According to r2SCAN+rVV10, the band of the Si-N stretch of N bonded to two C and Si (mixed with the skeletal bend at Si bonded to two C, N and O; skeletal bend at N bonded to two C and Si; one mode per cell) at the reacting site after the step O-H* + SiMe3(NC4H8) → O-SiMe2(NC4H8)* + CH4 on amorphous SiO2 with 4.1 OH/nm² (in-plane cell area of 1.5 nm²) (remark: one small patch, and a learned potential made the glass; the product may have lower forms) has a mean length of the stretching bonds of 1.765 Å and a Cartesian force constant between the bond's two atoms (along the bond) of 15.9 eV/Å².